| Crystal | Symmetry | System | Theory | Result |
|---|---|---|---|---|
| cubic perovskite AgNiF3 | Pm-3m | start: HSE06 | spin-polarised G0W0@HSE06 (with PBE+U's spin-orbit coupling added) | G0W0(HSE06) quasiparticle gap including SOC 4.74 eV; CBM spin splitting (G0W0+SOC, HSE06 starting point) 0.00 eV |
| Ag3Ni2F7 | Cm | start: HSE06 | spin-polarised G0W0@HSE06 (with PBE+U's spin-orbit coupling added) | G0W0(HSE06) quasiparticle gap including SOC 4.56 eV; CBM spin splitting (G0W0+SOC, HSE06 starting point) 0.00 eV; HSE06+G0W0+SOC energy of the lowest empty d level relative to the conduction band minimum 2.51 eV |